Calculated properties

According to DFT (r2SCAN), ScGa2 [Imma, No. 74] has a dν/dP of the highest-wavenumber mode of 5.3 cm-1/GPa, a Grüneisen parameter of the highest-frequency mode of 1.96, a γ_min for phonon modes with ω ≥ 50 cm-1 of 0.9 and a volumetric elastic modulus of 89 GPa.
In experiments on ZnS (cubic, F-43m), the bulk modulus is 76.5 GPa (single crystal, 293 K, from single-crystal elastic constants). At the DFT (r2SCAN) level, 4H-zinc sulfide shows a dν/dP of the highest-wavenumber mode of 5.3 cm-1/GPa, a Grüneisen parameter of the highest-frequency mode of 1.22, a γ_min for phonon modes with ω ≥ 50 cm-1 of -1.1 and a volumetric elastic modulus of 78 GPa.
According to r²SCAN+U, Y2FeCrO6 [P21/c] has a dν/dP of the highest-wavenumber mode of 5.1 cm-1/GPa, a Grüneisen parameter of the highest-frequency mode of 1.51, a γ_min for phonon modes with ω ≥ 50 cm-1 of 0.72 and a volumetric elastic modulus of 199 GPa.
According to DFT (r2SCAN), ordered Ga1.5Al0.5O3 [P-1, No. 2] has a dν/dP of the highest-wavenumber mode of 4.7 cm-1/GPa, a Grüneisen parameter of the highest-frequency mode of 1.13, a γ_min for phonon modes with ω ≥ 50 cm-1 of -0.8 and a volumetric elastic modulus of 187 GPa.
According to DFT (r2SCAN), Co8Ir [I4/mmm, No. 139] has a dν/dP of the highest-wavenumber mode of 2.3 cm-1/GPa, a Grüneisen parameter of the highest-frequency mode of 1.73, a γ_min for phonon modes with ω ≥ 50 cm-1 of 1.16 and a volumetric elastic modulus of 209 GPa.
At the DFT (r2SCAN) level, Fe3ZnC [R-3m] shows a dν/dP of the highest-wavenumber mode of 5.2 cm-1/GPa, a Grüneisen parameter of the highest-frequency mode of 1.11, a γ_min for phonon modes with ω ≥ 50 cm-1 of 0.78 and a volumetric elastic modulus of 160 GPa.
At the DFT (r2SCAN) level, SrPd2P2 [I4/mmm, No. 139] shows a dν/dP of the highest-wavenumber mode of 10.8 cm-1/GPa, a Grüneisen parameter of the highest-frequency mode of 3.18, a γ_min for phonon modes with ω ≥ 50 cm-1 of 1.62 and a volumetric elastic modulus of 111 GPa.
According to DFT (r2SCAN), chromium monosilicide [P213, No. 198] has a dν/dP of the highest-wavenumber mode of 4.5 cm-1/GPa, a Grüneisen parameter of the highest-frequency mode of 1.57, a γ_min for phonon modes with ω ≥ 50 cm-1 of 0.66 and a volumetric elastic modulus of 158 GPa.
According to DFT (r2SCAN), pyrochlore lanthanum hafnate [Fd-3m, No. 227] has a dν/dP of the highest-wavenumber mode of 4.9 cm-1/GPa, a Grüneisen parameter of the highest-frequency mode of 1.15, a γ_min for phonon modes with ω ≥ 50 cm-1 of 0.75 and a volumetric elastic modulus of 176 GPa.
At the DFT (r2SCAN) level, K3(B12H12)I [R-3m, No. 166] shows a dν/dP of the highest-wavenumber mode of 20.6 cm-1/GPa, a Grüneisen parameter of the highest-frequency mode of 0.13, a γ_min for phonon modes with ω ≥ 50 cm-1 of 0.06 and a volumetric elastic modulus of 16 GPa.
At the DFT (r2SCAN) level, Be2GeSiP4 [I-4, No. 82] shows a dν/dP of the highest-wavenumber mode of 10.3 cm-1/GPa, a Grüneisen parameter of the highest-frequency mode of 1.63, a γ_min for phonon modes with ω ≥ 50 cm-1 of -0.5 and a volumetric elastic modulus of 95 GPa.
According to DFT (r2SCAN), SrSnSiO5 [C2/c, No. 15] has a dν/dP of the highest-wavenumber mode of 6.5 cm-1/GPa, a Grüneisen parameter of the highest-frequency mode of 0.86, a γ_min for phonon modes with ω ≥ 50 cm-1 of -2.5 and a volumetric elastic modulus of 124 GPa.
According to r²SCAN+rVV10, γ-selenium dioxide has a dν/dP of the highest-wavenumber mode of -2.6 cm-1/GPa, a Grüneisen parameter of the highest-frequency mode of -0.08, a γ_min for phonon modes with ω ≥ 50 cm-1 of -0.12 and a volumetric elastic modulus of 27 GPa.
At the DFT (r2SCAN) level, BiGaTeO6 [P312, No. 149] shows a dν/dP of the highest-wavenumber mode of 4.6 cm-1/GPa, a Grüneisen parameter of the highest-frequency mode of 0.95, a γ_min for phonon modes with ω ≥ 50 cm-1 of 0.2 and a volumetric elastic modulus of 147 GPa.
At the DFT (r2SCAN) level, MgAl4O7 [C2/c, No. 15] shows a dν/dP of the highest-wavenumber mode of 5.9 cm-1/GPa, a Grüneisen parameter of the highest-frequency mode of 0.89, a γ_min for phonon modes with ω ≥ 50 cm-1 of -1.5 and a volumetric elastic modulus of 140 GPa.
At the DFT (r2SCAN) level, YHg [Pm-3m, No. 221] shows a dν/dP of the highest-wavenumber mode of 3.7 cm-1/GPa, a Grüneisen parameter of the highest-frequency mode of 2.80, a γ_min for phonon modes with ω ≥ 50 cm-1 of 2.8 and a volumetric elastic modulus of 73 GPa.
At the DFT (r2SCAN) level, CrRh2Te4 [C2/m] shows a dν/dP of the highest-wavenumber mode of 8.0 cm-1/GPa, a Grüneisen parameter of the highest-frequency mode of 2.31, a γ_min for phonon modes with ω ≥ 50 cm-1 of -0.1 and a volumetric elastic modulus of 60 GPa.
According to DFT (r2SCAN), WFe2 [P63/mmc, No. 194] has a dν/dP of the highest-wavenumber mode of 2.8 cm-1/GPa, a Grüneisen parameter of the highest-frequency mode of 1.45, a γ_min for phonon modes with ω ≥ 50 cm-1 of 0.2 and a volumetric elastic modulus of 226 GPa.
According to DFT (r2SCAN), barium hexafluorosilicate [R-3m, No. 166] has a dν/dP of the highest-wavenumber mode of 4.7 cm-1/GPa, a Grüneisen parameter of the highest-frequency mode of 0.41, a γ_min for phonon modes with ω ≥ 50 cm-1 of 0.15 and a volumetric elastic modulus of 62 GPa.
According to r²SCAN+rVV10, Ag2MgGeSe4 [I-4, No. 82] has a dν/dP of the highest-wavenumber mode of 9.3 cm-1/GPa, a Grüneisen parameter of the highest-frequency mode of 1.77, a γ_min for phonon modes with ω ≥ 50 cm-1 of -0.6 and a volumetric elastic modulus of 55 GPa.
At the DFT (r2SCAN) level, ScCo3C [Pm-3m, No. 221] shows a dν/dP of the highest-wavenumber mode of 6.0 cm-1/GPa, a Grüneisen parameter of the highest-frequency mode of 1.74, a γ_min for phonon modes with ω ≥ 50 cm-1 of -0.1 and a volumetric elastic modulus of 180 GPa.
At the DFT (r2SCAN) level, Ta4N5 [I4/m, No. 87] shows a dν/dP of the highest-wavenumber mode of 3.9 cm-1/GPa, a Grüneisen parameter of the highest-frequency mode of 1.73, a γ_min for phonon modes with ω ≥ 50 cm-1 of -0.05 and a volumetric elastic modulus of 311 GPa.
According to DFT (r2SCAN), La3Ni4Ge4 [Immm] has a dν/dP of the highest-wavenumber mode of 4.5 cm-1/GPa, a Grüneisen parameter of the highest-frequency mode of 1.83, a γ_min for phonon modes with ω ≥ 50 cm-1 of 1.2 and a volumetric elastic modulus of 103 GPa.
According to r²SCAN+rVV10, BiSeBr [Pnma] has a dν/dP of the highest-wavenumber mode of 0.9 cm-1/GPa, a Grüneisen parameter of the highest-frequency mode of 0.10, a γ_min for phonon modes with ω ≥ 50 cm-1 of -0.2 and a volumetric elastic modulus of 21 GPa.
According to DFT (r2SCAN), L12 Ni3Pt has a dν/dP of the highest-wavenumber mode of 2.8 cm-1/GPa, a Grüneisen parameter of the highest-frequency mode of 2.38, a γ_min for phonon modes with ω ≥ 50 cm-1 of 2.1 and a volumetric elastic modulus of 224 GPa.
At the r²SCAN+rVV10 level, AgMg2InTe4 [I-42m] shows a dν/dP of the highest-wavenumber mode of 8.0 cm-1/GPa, a Grüneisen parameter of the highest-frequency mode of 1.27, a γ_min for phonon modes with ω ≥ 50 cm-1 of -1.3 and a volumetric elastic modulus of 41 GPa.
At the DFT (r2SCAN) level, Li2PdH2 [I4/mmm, No. 139] shows a dν/dP of the highest-wavenumber mode of 16.9 cm-1/GPa, a Grüneisen parameter of the highest-frequency mode of 0.44, a γ_min for phonon modes with ω ≥ 50 cm-1 of 0.23 and a volumetric elastic modulus of 47 GPa.
According to DFT (r2SCAN), CaHfV2O8 [I-4m2, No. 119] has a dν/dP of the highest-wavenumber mode of 5.6 cm-1/GPa, a Grüneisen parameter of the highest-frequency mode of 0.90, a γ_min for phonon modes with ω ≥ 50 cm-1 of -9.7 and a volumetric elastic modulus of 150 GPa.
According to DFT (r2SCAN), MgMnGe [P4/nmm, No. 129] has a dν/dP of the highest-wavenumber mode of 5.0 cm-1/GPa, a Grüneisen parameter of the highest-frequency mode of 1.29, a γ_min for phonon modes with ω ≥ 50 cm-1 of 0.7 and a volumetric elastic modulus of 67 GPa.
According to DFT (r2SCAN), ordered ZnSe0.25S0.75 [P-43m, No. 215] has a dν/dP of the highest-wavenumber mode of 6.0 cm-1/GPa, a Grüneisen parameter of the highest-frequency mode of 1.44, a γ_min for phonon modes with ω ≥ 50 cm-1 of -0.9 and a volumetric elastic modulus of 75 GPa.
At the DFT (r2SCAN) level, Cs2LiAl3F12 [R-3m, No. 166] shows a dν/dP of the highest-wavenumber mode of 7.4 cm-1/GPa, a Grüneisen parameter of the highest-frequency mode of 0.59, a γ_min for phonon modes with ω ≥ 50 cm-1 of -0.07 and a volumetric elastic modulus of 56 GPa.
According to r²SCAN+rVV10, Tl2SiS3 [P-1] has a dν/dP of the highest-wavenumber mode of 5.5 cm-1/GPa, a Grüneisen parameter of the highest-frequency mode of 0.21, a γ_min for phonon modes with ω ≥ 50 cm-1 of 0.04 and a volumetric elastic modulus of 21 GPa.